Calculated properties

| formula | case | theory | remark | initial-state chemical shift of the In 1s binding energy from its mean in the defect-free film [eV] | In 1s binding energy shift in the initial-state approximation, relative to the same atom without the defect [eV] |
|---|---|---|---|---|---|
| low-density amorphous InGaZnO₄ (5.53 g/cm³) | In atom (bonded to 5 O; to 6 O without the defect; 2.32 Å from the defect) at an O vacancy (charge +2; the missing O was bonded to 2 In, 1 Ga and 1 Zn; nearest metals Ga at 2.2 Å, In at 2.3 Å, In at 2.6 Å, Zn at 3.7 Å and Zn at 3.7 Å) | r2SCAN | not checked against measurements; a learned potential made the glass; includes a lasting rearrangement of the glass; without the cell's charged background, about 0.2 eV higher per unit of positive charge; with the core hole its sign may differ | 0.69 | 0.49 |